Calculated properties

Formula, System, Method, Remark, Nuclear quadrupole coupling constant C_Q of ¹⁷O [MHz], Asymmetry parameter of the nuclear quadrupole interaction
amorphous InGaZnO4 (cooled at 3 K/ps), "O atom (bonded to 1 In, 2 Ga and 1 Zn at 1.84 to 2.26 Å), defect-free, quenched sample 7", r²SCAN, such values missed their lab check; a learned potential made the glass, 2.06, 0.66